r2SCAN predicts that TaNbZn$_2$ (space group P4/mmm, tetragonal) has a resistivity × MFP, worst axis of 24.0 ×10⁻¹⁶ Ω m².

r2SCAN gives Sc4C2SbS (space group P-6m2) a resistivity × MFP, worst axis of 278 ×10⁻¹⁶ Ω m².

r2SCAN predicts that VNiAl (space group Cmcm, orthorhombic) has a resistivity × MFP, worst axis of 16.3 ×10⁻¹⁶ Ω m².

r2SCAN predicts that La$_2$RhGa$_4$Sn$_2$ (space group I4/mmm, tetragonal) has a resistivity × MFP, worst axis of 20.5 ×10⁻¹⁶ Ω m².

r2SCAN gives TiTaNiPd (space group P4mm, tetragonal) a resistivity × MFP, worst axis of 19.4 ×10⁻¹⁶ Ω m².

r2SCAN gives Mo$_2$NiPt (space group Pmmn, orthorhombic) a resistivity × MFP, worst axis of 16.9 ×10⁻¹⁶ Ω m².

r2SCAN predicts that Zr$_3$FeZn$_2$ (space group Cmmm, orthorhombic) has a resistivity × MFP, worst axis of 32.4 ×10⁻¹⁶ Ω m² and a transport spin polarisation of 38 %.

r2SCAN predicts that Ba$_4$Pd$_3$Pt (space group Pmm2, orthorhombic) has a resistivity × MFP, worst axis of 183 ×10⁻¹⁶ Ω m².